Simulation summary

Q: What does DFT-PBEsol give for BAlN₂(100) (space group No. 31) (4.2-Å-thick slab)?
A: The ionisation energy is 5.29 eV.

Q: What does DFT-PBEsol give for Si₂CGe(100) (space group No. 31) (8.5-Å-thick slab)?
A: The ionisation energy is 4.83 eV.

Task: estimate the DFT-PBEsol result for ordered PbS₀.₅Se₀.₅(110) (space group No. 99) (12.3-Å-thick slab).
Answer: ionisation energy 4.43 eV

Q: What does DFT-PBEsol give for the (11-20) surface of GaAlAs2 (space group P3m1) (4.0 Å film)?
A: The ionisation energy is 5.66 eV.

Task: estimate the DFT-PBE result for Si₃CGe₂(100) (space group No. 119) (5.5 Å film with H-terminated surfaces).
Answer: ionisation energy 4.13 eV

Task: estimate the DFT-PBE result for the (110) surface of Pb2OFCl (space group Cmme) (10.6 Å film).
Answer: ionisation energy 5.64 eV

Task: estimate the PBEsol+D3 result for a nanosheet of ordered GaTe₀.₅Se₀.₅ (space group No. 160) (number of layers: 3) (remark: doubtful).
Answer: ionisation energy 4.47 eV

Q: What does DFT (LDA) give for Al₃BiAsSb(112̄0) (space group No. 156) (6.4-Å-thick slab)?
A: The ionisation energy is 5.10 eV.

Task: estimate the rSCAN result for germanium(001) (5.8 Å film with H-terminated surfaces).
Answer: ionisation energy 5.37 eV

Task: estimate the DFT-PBE result for ilmenite-type zinc metastannate(101̄1) (8.9-Å-thick slab).
Answer: ionisation energy 6.84 eV

Q: What does HSE06@PBE give for a nanosheet of Sn₂ZrPtTe₂S₂Se₄ (remark: doubtful)?
A: The ionisation energy is 5.39 eV.

Task: estimate the LAK result for the (11-20) surface of InGaAlAs3 (space group P3m1) (8.2 Å film).
Answer: ionisation energy 5.37 eV

Q: What does PBE0@PBE give for scheelite-type PWO(001) (11.9-Å-thick slab)?
A: The ionisation energy is 8.25 eV.

Task: estimate the DFT-PBE result for matlockite-type BaFCl(100) (4.3-Å-thick slab).
Answer: ionisation energy 7.24 eV

Task: estimate the DFT-HSE06 result for gamma-lithium aluminum oxide(001) (14.1-Å-thick slab).
Answer: ionisation energy 7.51 eV

Q: What does PBE+D3(BJ) give for a nanosheet of antimony(III) telluride (space group No. 166) (number of layers: 2)?
A: The ionisation energy is 4.64 eV.

Task: estimate the PBE+D3(BJ) result for MgCdSTe(112̄0) (space group No. 156) (8.6-Å-thick slab).
Answer: ionisation energy 5.83 eV

Task: estimate the DFT-PBE result for CaFI(112̄0) (space group No. 194) (8.3-Å-thick slab).
Answer: ionisation energy 5.80 eV

Q: What does DFT (LDA) give for wurtzite magnesium telluride(101̄0) (space group No. 186) (8.0-Å-thick slab)?
A: The ionisation energy is 6.18 eV.

Task: estimate the DFT-PBE result for a sheet of Ge3H.
Answer: ionisation energy 4.39 eV

When CsI (Pm-3m) is measured, the ionisation energy is 6.45 eV (photoelectric threshold).
Task: estimate the DFT (LDA) result for rock-salt cesium iodide(110) (8.1-Å-thick slab).
Answer: ionisation energy 5.16 eV

Q: What does DFT-PBE give for a thin (110)-oriented layer of ordered K₀.₅Na₀.₅H (t_film ≈ 10 Å, surface ∥ parent {100}_cubic)?
A: The ionisation energy is 3.65 eV.

Task: estimate the SCAN result for a thin (001)-oriented layer of aluminum tantalate (roughly 10 Å in thickness, outermost O sites occupied by Te).
Answer: ionisation energy 4.56 eV

Q: What does r²SCAN+rVV10 give for a nanosheet of HfPtS₄ (space group No. 10) (number of layers: 3) (remark: doubtful: the cells may differ in a second way, such as a distortion that only some of them made, so their differences needn't come from the stated change)?
A: The ionisation energy is 6.30 eV.

Task: estimate the DFT-PBEsol result for ordered Ga₀.₅Al₀.₅Sb(010) (space group No. 26) (7.5-Å-thick slab).
Answer: ionisation energy 4.73 eV

Q: What does r²SCAN+rVV10 give for a thin (112̄0)-oriented layer of KCaCO₃F (roughly 8 Å in thickness, outermost O sites occupied by Se)?
A: The ionisation energy is 5.31 eV.

Q: What does HSE06@PBE give for a nanosheet of boron nitride (space group No. 187) (number of layers: 2) (remark: doubtful)?
A: The ionisation energy is 6.66 eV.

Task: estimate the HSE06+D3(BJ) result for the (11-20) surface of GaAlPSb (space group P3m1) (8.2 Å film).
Answer: ionisation energy 5.44 eV

Q: What does HSE06@PBE give for Cs₃HF₂(001) (space group No. 71) (6.4-Å-thick slab)?
A: The ionisation energy is 4.29 eV.

When CuInS2 (I-42d) is measured, the ionisation energy is 5.05 eV.
Task: estimate the DFT-r2SCAN result for chalcopyrite copper indium sulfide(110) (space group No. 122) (7.8-Å-thick slab).
Answer: ionisation energy 5.21 eV

Q: What does DFT (LDA) give for a nanosheet of Sb₂Se₂Te (space group No. 166) (number of layers: 3)?
A: The ionisation energy is 5.31 eV.

Task: estimate the DFT-PBE result for zinc-blende aluminum phosphide(110) (5.8-Å-thick slab).
Answer: ionisation energy 5.58 eV